Computed values

According to r2SCAN+rVV10, Ba2InSnS5 (space group Cmc2_1) has a states at Fermi level with spin-orbit coupling of 0.11 per eV per atom.
According to DFT (r2SCAN), Ca3Ta3NbN8 (space group R-3m) has a nearest neighbours (Nb–N) of 2.12 Å, a nearest neighbours (Ta–N) of 2.13 Å and a nearest neighbours (Ca–N) of 2.41 Å.
At the r2SCAN+rVV10 level, KTi3Bi5 (space group P6/mmm) shows a states at the Fermi level of 0.50 per eV per atom.
According to DFT (r2SCAN), HfTi4Ir5 (space group P4/mmm) has an interband ε2 (0.5 eV) of 58, an interband ε2 (0.75 eV) of 22, an interband ε2 (1 eV) of 17, an interband ε2 (1.25 eV) of 20, an interband ε2 (1.5 eV) of 20 and an interband ε2 (2 eV) of 26.
At the DFT (r2SCAN) level, Ca2ZrNbN4 (space group P2/m) shows an electrons per atom (filled shells, Zr 4d) of 2.2, a band centre from the Fermi level (filled shells, Zr 4d) of -4.44 eV, an electrons per atom (filled shells, Nb 4d) of 3.1, a band centre from the Fermi level (filled shells, Nb 4d) of -4.52 eV, an electrons per atom (filled shells, N 2p) of 4.4 and a band centre from the Fermi level (filled shells, N 2p) of -4.03 eV.
At the DFT (r2SCAN) level, Pt2AgIn (space group P4/mmm) shows a shear modulus of 57.9 GPa, a Young's modulus of 156 GPa, a Poisson ratio of 0.35, a density of 15.3 g/cm³, a hydrostatic bulk modulus of 173 GPa and a universal anisotropy index of 0.50.
According to DFT (r2SCAN), Cu7Zn4Ge (space group P-1) has a mean Bader basin volume (Cu) of 12.2 Å³, a mean Bader basin volume (Zn) of 12.1 Å³ and a mean Bader basin volume (Ge) of 15.1 Å³.
At the r2SCAN+rVV10 level, InBi4 (space group C2/m) shows a field gradient Vzz (In) of 3.57 ×10²¹ V/m², a field gradient's asymmetry (In) of 0.85, a quadrupole coupling size (In) of 66.6 MHz and a highest NQR line (In) of 10.4 MHz.